Simulation summary

Q: What does HISS give for O_i point defect near the interface of a-HfO2 on a-In3GaZn2O8 (interface 1, depth 5.9 Å into a-HfO2, CN(Hf) = 2 and CN(O) = 1 for charge +2, CN(Hf) = 3 for charge -2) (remark: one site in one model; the glass itself may hold the carrier; includes a wider rearrangement of the stack; the defect moves or rebonds away from this site; not converged with the cell's size; the same calculation in HSE06 missed its lab check)?
A: The thermodynamic transition level ε(+2/0) relative to the valence band maximum of amorphous In3GaZn2O8 is 0.60 eV.

Q: What does ωB97M-V//ωB97X-D3(BJ) give for the gas-phase reaction MoF6 + Si(NH2)(OSiH3)3 → Mo(NH2)F5 + SiF(OSiH3)3 (second reactant: a molecular model of an amino group on oxide; surface modeled: silicon oxynitride) (remark: not checked against measurements)?
A: The ΔH_rxn at 298 K is -54.6 kJ mol⁻¹, the ΔG of reaction at 100 °C and 1 bar is -56.2 kJ mol⁻¹, the ΔG of reaction at 200 °C and 1 bar is -56.6 kJ mol⁻¹, the ΔG of reaction at 300 °C and 1 bar is -56.9 kJ mol⁻¹ and the ΔG of reaction at 400 °C and 1 bar is -57.1 kJ mol⁻¹.

Task: estimate the rev-vdW-DF2 result for HfN(100) slab with Hf/N termination and a CN adsorbate layer (slab area 1.03 × 10⁻¹⁴ cm² per cell) (remark: not checked against measurements; the surface itself rearranges).
Answer: adlayer formation energy per adsorbate at 7.8 nm⁻², from CH4(g), NH3(g) and H2(g) 1.91 eV

Task: estimate the B2GP-PLYP-D3(BJ)//ωB97X-D3(BJ) result for the gas-phase dissociative electron attachment e⁻ + SnMe4 → SnMe3⁻ + CH3 (remark: not checked against measurements).
Answer: thermochemical reaction threshold ΔE(0 K) 1.37 eV

Q: What does PBE0-D3(BJ)/SMD//B3LYP-D4 give for the aqueous cleavage of the Si-O bond of SiF3-OSO2OH (a cluster model of SiO2 in sulfuric acid) by OH⁻ (3 further explicit waters, etchant at 1 mol/L, associative path) (remark: this method missed its lab check; the change with temperature is unreliable)?
A: The per-bond log10 TST rate (rate in s⁻¹) for 1 M etchant at T = 80 °C is 9.9.

Q: What does HSE06 on r2SCAN+rVV10 geometries give for rock salt AlN with B on 8.33% of the cation sites (stress-free, one quasi-random Al44B4N48 cell) (remark: not checked against measurements)?
A: The valence-band-edge shift from the wurtzite phase, referenced to the anions is 0.82 eV and the ΔE_c relative to wurtzite (anion-aligned) is -0.22 eV.

Task: estimate the HSE06 result for a Si DB (Si_3 back-bonded) near SiO2/Si0.75Ge0.25(001), with Si0.75Ge0.25 strained to Si (0.8 Å into the Si0.75Ge0.25 from interface 2, total charge 0, reaction: Si• + H2 → Si-H + H) (remark: one path at one site in one model; the released atom ends up bonded, not free; an end point may not be fully relaxed; the path dips below its end; this method missed its lab check).
Answer: reverse reaction barrier 0.86 eV and E_FS − E_IS 0.23 eV

Q: What does RPBE on r2SCAN+rVV10 geometries give for one Al atom on suspended single-layer 1H-MoTe2 with one O substituting for Te on the upper side (remark: the same calculation in r2SCAN+rVV10 missed its lab check)?
A: The E_ads at the most favorable site, referenced to the isolated atom, positive for binding is 1.89 eV, the transition-state energy for penetration relative to the free atom is 0.38 eV, the energy relative to an adatom on the pristine sheet at its deepest site is -0.95 eV and the ΔE_TS for passing through the sheet (ref. adatom on pristine sheet) is 1.31 eV.

Q: What does r2SCAN ΔSCF on r2SCAN+rVV10 geometries give for an O atom (in C3H9HfO3; bonded to C and Hf; accepting an H bond from O; one of 2 alike) of reacted Hf(OMe)4 (split into C3H9HfO3 (on O and Si) and CH3O (on Si)) on dried a-SiO2 with strained, exposed Si atoms and 1.4 free OH groups per nm² (surface coverage 0.69 nm⁻²) (remark: not checked against measurements; one small patch, and a learned potential made the glass; the surface is metastable, as it has a lower form; other products may be lower)?
A: The binding-energy shift ΔE_b of the O 1s photoemission peak, with O attached to C and Hf in gaseous hafnium(IV) methoxide as the reference is -0.32 eV, the initial-state part of the O 1s shift (relative to O bonded to C and Hf in gaseous Hf(OMe)4) is 0.48 eV and the final-state (screening) part of the O 1s shift (relative to O bonded to C and Hf in gaseous Hf(OMe)4) is -0.80 eV.

Task: estimate the ωB97M-V/SMD//B3LYP-D4 result for the aqueous cleavage of the Si-O bond of Si(OSiH3)(OH)2-OSiH3 (a cluster model of SiO2) by water (helped by NH3) (3 further explicit waters, etchant at 1 mol/L, associative path) (remark: this method missed its lab check).
Answer: maximum Gibbs energy rise from the reactants or any minimum to a later transition state at 25 °C 67.5 kJ mol⁻¹, per-bond log10 TST rate (rate in s⁻¹) for 1 M etchant at T = 25 °C 1.0 and log_10 of the per-bond second-order Eyring rate constant (M⁻¹ s⁻¹) at 25 °C in the dilute limit 1.0

Task: estimate the transition-state theory on optB88-vdW//r2SCAN+rVV10 result for the reaction acetone → C3H5O* + H* (by C-H scission, on the surface's metal atoms) on TiN(100) (clean surface) (1.16 nm² surface unit cell, gas-phase pressure of 10 Pa) (remark: r2SCAN+rVV10 missed its lab check on sticking probabilities; assumes that the H is carried off).
Answer: base-10 logarithm of the per-site net rate in s⁻¹ at 150 °C, assuming no competing reactions 2.3, base-10 logarithm of the per-site net rate in s⁻¹ at 250 °C, assuming no competing reactions 1.7, base-10 logarithm of the per-site net rate in s⁻¹ at 350 °C, assuming no competing reactions 1.4 and base-10 logarithm of the per-site net rate in s⁻¹ at 450 °C, assuming no competing reactions 1.2

Task: estimate the transition-state theory on optB88-vdW//r2SCAN+rVV10 result for the reaction N-H* + MoO2Cl2 → N-MoO2Cl* + HCl at a full inhibitor layer of 1,2-ethanedithiol (bound by ethanedithiol + NH2* → C2H5S2* + NH3; 3.4 per nm²), less one molecule per cell, on amorphous Si3N4 with 4.3 NH2 and 4.3 NH per nm² (1.16 nm² cell, gas at 10 Pa) (remark: not checked against measurements; an unconfirmed saddle; its edge-sharing tetrahedra may be unusually reactive; one patch of a glass that a learned potential made; the reference layer relaxed to a lower form; the slab has a lower form; with estimated vibrations).
Answer: base-10 logarithm of the per-site net rate in s⁻¹ at 250 °C, assuming no competing reactions -2.7, base-10 logarithm of the per-site net rate in s⁻¹ at 400 °C, assuming no competing reactions -2.5 and base-10 logarithm of the per-site net rate in s⁻¹ at 550 °C, assuming no competing reactions -2.3

Q: What does PBEsol on HSE06 geometries give for N_i in InGaZnO4 [P2/m] (Ga and Zn ordered in rows, charge +2, spin 1/2, about Cs symmetry, nucleus: N with 2 O at 1.33 to 1.36 Å and 1 In at 2.20 Å, part of the defect and with the most spin)?
A: The a_iso(¹⁴N) is 27.4 MHz, the b(¹⁴N) in A∥ = a + 2b is 37.5 MHz, the quadrupolar coupling constant C_Q for nitrogen-14 is 5.13 MHz and the site spin magnetisation (Voronoi-cell integration) is 0.612 electrons.

Q: What does r2SCAN+rVV10//rev-vdW-DF2 give for CH3C(CH2)CH2(a) → CH3C(CH)CH2(a) + H(a) on RhAl(110)-Al/Rh (remark: the same calculation in rev-vdW-DF2 missed its lab check)?
A: The activation energy from the adsorbed reactant is 0.78 eV.

Q: What does LAK on r2SCAN geometries give for a Ga atom (bonded to 5 O; 3.79 Å from the defect) at interstitial H (charge -1; as H on metal; nearest metals Ga at 1.5 Å, In at 3.0 Å, In at 3.0 Å, Ga at 3.1 Å and Ga at 3.2 Å) in a-In-Ga-O (cation ratio In:Ga = 1:2) (remark: such values missed their lab check; a learned potential made the glass; usually not the lowest form at this charge; the sign means little, as η is near 1)?
A: The ⁷¹Ga quadrupole coupling C_Q (eQV_zz/h) is 15.5 MHz.

Task: estimate the PBEsol on rescaled r2SCAN geometries result for a free-standing 0.56 nm thick (111) film of PtAl [P2_13] (asymmetric slab of 8 atomic layers, Pt-terminated top surface cut 0.87 Å above the next Al layer, T = 300 K, transport along [10-1]) (remark: not checked against measurements).
Answer: Sharvin conductance per unit width 3.28 G₀/nm, ballistic conductance normalised to cross-sectional area 0.452 ×10¹⁵ S/m², ballistic conductance per unit area normalised by its bulk value 2.23 and electrical conductivity normalized to the bulk value for the same constant relaxation time 1.67

Q: What does r2SCAN+rVV10//rev-vdW-DF2 give for an adlayer of NH on Si-terminated PtSi(011) (axes b < a < c) (1.58 nm² cell) (remark: not checked against measurements; the surface itself rearranges; may be far too high, as forms that rebuild the surface were set aside)?
A: The average formation energy per adsorbate at a coverage of 10.1 nm⁻², relative to gas-phase NH3 and H2 is 0.21 eV and the average formation energy per adsorbate at a coverage of 13.3 nm⁻², relative to gas-phase NH3 and H2 is 0.46 eV.

Q: What does harmonic transition-state theory on r2SCAN+rVV10//rev-vdW-DF2 give for the reaction H2O* + F* → HF* + OH* on Rh(111) (remark: the same calculation in rev-vdW-DF2 missed its lab check on barriers; a lower minimum lies just before the saddle; the slab's lower magnetic state isn't used)?
A: The log10 of the forward rate constant in s⁻¹ at 200 °C, per site at unit coverages is 10.7, the log10 of the forward rate constant in s⁻¹ at 300 °C, per site at unit coverages is 11.2 and the log10 of the forward rate constant in s⁻¹ at 400 °C, per site at unit coverages is 11.5.

Q: What does r2SCAN give for a Ga atom (neighbours O at 1.83, 1.85 and 1.92 Å; nearest metal Ga at 2.79 Å; 1.84 Å from the defect) with the most spin in its sphere at an O vacancy holding one H (charge 0; as H on metal; the missing O was bonded to 2 Ga and 1 Zn; nearest metals Ga at 1.6 Å, Ga at 1.8 Å, Zn at 2.2 Å, Ga at 2.9 Å and Ga at 3.1 Å) in a-Ga-Zn-O (cation ratio Ga:Zn = 5:1) (remark: a learned potential made the glass; it may ionize in a larger cell; this form is never the stable one in HSE06)?
A: The integrated s spin density within the atom's PAW sphere is 0.151 electrons, the p-orbital spin population in the atom's PAW sphere is 0.110 electrons and the on-site d spin population (PAW sphere) is 0.006 electrons.

Task: estimate the r2SCAN+rVV10 result for a free-standing (010) film of 6 cation layers cut from polar orthorhombic (Pca21) HfO2 (polar axis c, at +1.5% biaxial strain, bare) (remark: not checked against measurements; it may have no barrier to the lower form; only metastable).
Answer: mean metal–ligand bond distance ⟨d⟩ in metal layer 1 numbered from the surface and averaged over the two faces 2.075 Å, mean metal–ligand bond distance ⟨d⟩ in metal layer 2 numbered from the surface and averaged over the two faces 2.139 Å and mean metal–ligand bond distance ⟨d⟩ in metal layer 3 numbered from the surface and averaged over the two faces 2.146 Å

Q: What does ωB97M-V//r2SCAN+rVV10 give for the reaction C3H8(g) → CH(CH3)2* + H* (dissociative adsorption; CH(CH3)2 goes to the Ga atom and H to the N atom) at two bonded surface atoms (bare Ga and bare N) on clean GaN(10-10) surface (slab model with a 1.32 nm² lateral cell) (remark: not checked against measurements)?
A: The adsorption energy of the reactant before it reacts (negative values mean binding) is -0.59 eV and the reaction energy ΔE, separated reactants → product is -1.87 eV.

Task: estimate the PBEsol + Landauer transport result for the Cl-decorated (11-22)[1-100] symmetric tilt grain boundary in hcp Ru (occupying Ru lattice sites, 4.23 solutes per nm²) (remark: the same calculation in r2SCAN missed its lab check on pure metals' clean boundaries; may not be converged).
Answer: change in specific resistance relative to the clean grain boundary 0.272 fΩ m², areal resistance 0.666 fΩ m², R̄ 52.6 % and ballistic Landauer conductance per unit area 0.7902 ×10¹⁵ S/m²

Q: What does PBEsol + dilute-defect thermodynamics with r2SCAN vibrations give for interstitial La in LaSi2 [I41/amd] (in an open site, not as a dumbbell, lowest such form found) (remark: not checked against measurements)?
A: The base-10 logarithm of the equilibrium number of defects per lattice site at 400 °C in the stoichiometric compound is -50.9, the log₁₀ of the thermal-equilibrium defect concentration per lattice site at 400 °C for an 0.2 at.% La excess is -40.5 and the log₁₀ of the thermal-equilibrium defect concentration per lattice site at 400 °C for an 0.2 at.% Si excess is -54.5.

Q: What does scalar-relativistic r2SCAN give for an isolated pair of neutral S and Re atoms (lowest electronic state found, relative to the separate atoms) (remark: not checked against measurements; lacks spin-orbit coupling, which matters here)?
A: The pair interaction energy at an interatomic distance of 1 Å is 124.7 eV, the pair interaction energy at an interatomic distance of 1.1 Å is 77.72 eV, the pair interaction energy at an interatomic distance of 1.2 Å is 48.72 eV, the pair interaction energy at an interatomic distance of 1.3 Å is 28.93 eV, the pair interaction energy at an interatomic distance of 1.4 Å is 16.20 eV and the pair interaction energy at an interatomic distance of 1.5 Å is 8.006 eV.

Q: What does B2GP-PLYP-D3(BJ)//ωB97X-D3(BJ) give for the gas-phase dissociative electron attachment e⁻ + TiCpH3 → TiH3 + Cp⁻ (remark: not checked against measurements)?
A: The thermochemical reaction threshold ΔE(0 K) is 2.32 eV.

Task: estimate the r2SCAN-D4//PBE0-D3(BJ) result for the gas-phase reaction SiH3OCH(CH3)2 → CH3CHCH2 + SiH3OH (remark: not checked against measurements).
Answer: enthalpy of reaction at 298 K 65.3 kJ mol⁻¹

Q: What does B2GP-PLYP-D3(BJ)//ωB97X-D3(BJ) give for the gas-phase dissociative ionization e⁻ + SiCl2(OMe) → SiCl(OMe)⁺ + Cl + 2 e⁻ (remark: not checked against measurements)?
A: The thermochemical reaction threshold ΔE(0 K) is 11.69 eV.

Q: What does BEEF-vdW on rescaled rev-vdW-DF2 geometries give for Sb substituting for one Si atom at a depth of 3.0 Å in Co/Si-terminated CoSi(100) (remark: the same calculation in rev-vdW-DF2 missed its lab check on pure metals; the clean slab may be magnetic)?
A: The substitution energy of Sb for Si (Sb referenced to gas-phase SbH3 minus 3/2 H2, Si to solid Si) is 1.19 eV.

Q: What does PBEsol (partly with r2SCAN force constants) + T-matrix and Boltzmann transport give for Zn_i in diamond-cubic Ge (uncharged defects, concentration 1×10^20 cm^-3) (remark: the same calculation in r2SCAN missed its lab check; from a small supercell, whose images affect the defect strongly; the host's gap nearly or wholly closes in this functional; sensitive to a small gap between the defect's levels)?
A: The suppression of the phonon thermal conductivity at room temperature is 37 % and the defect contribution to the thermal resistivity at room temperature is 12 m K/kW.

Task: estimate the r2SCAN+rVV10//rev-vdW-DF2 result for H loss from cyclo[CCHCHCHCHCH]* to the surface, giving cyclo[CCCHCHCHCH]* + H*, on Ir(111) (remark: the same calculation in rev-vdW-DF2 missed its lab check).
Answer: activation energy from the adsorbed reactant 1.17 eV

Task: estimate the binary-encounter-Bethe (BEB) theory on Hartree-Fock orbitals with an ωB97M-V threshold result for gaseous BiH3 (name: bismuth trihydride) (remark: not checked against measurements).
Answer: total electron ionization cross section at 70 eV 6.16 Å², total electron ionization cross section at 100 eV 5.56 Å², total electron ionization cross section at 200 eV 3.96 Å², total electron ionization cross section at 500 eV 2.14 Å² and total electron ionization cross section at 1000 eV 1.25 Å²

Task: estimate the ωB97M-V//ωB97X-D3(BJ) result for the gas-phase dissociation AlMe(PH3)⁻ → Al(PH3) + CH3⁻ (remark: not checked against measurements; more diffuse functions might bind the anion more; the ion is at best metastable).
Answer: ΔE_diss(0 K) 2.82 eV